Simulation summary

rutile vanadium dioxide, +2.4% biaxial strain parallel to (001), zero out-of-plane strain by WC => magnetic moment 0.33 μB/atom